Calculations on monoclinic aluminum vanadium telluride (AlV4Te8) in C2/m, no. 12 with r²SCAN+rVV10 yield a calculated density of 6.31 g/cm^3, an energy above the convex hull of competing phases of 48 meV/atom, a cohesive energy (E_coh) of 3.86 eV atom⁻¹ and a density of states at the Fermi level of 0.34 per eV per atom.
Calculations on orthorhombic rubidium tantalum oxide (Rb3TaO4) in Pnma, no. 62 with DFT-r2SCAN yield a calculated density of 4.78 g/cm^3, an energy above the convex hull of competing phases of -93 meV/atom and a cohesive energy (E_coh) of 5.11 eV atom⁻¹.
With DFT-HSE06, we obtain for YHg8Cd7O16 in C2/m a calculated density of 8.44 g/cm^3 and an energy above the convex hull of competing phases of 29 meV/atom.
Calculations on triclinic lanthanum tin ruthenium oxide (La17Sn6RuO36) in P1, no. 1 with DFT-r2SCAN yield a calculated density of 5.95 g/cm^3, an energy above the convex hull of competing phases of 170 meV/atom and a cohesive energy (E_coh) of 6.24 eV atom⁻¹.